YScFe4 [F-43m, no. 216], -1.5% equibiaxial strain in (001); DFT-PBE; magnetization M 0.95 μB/atom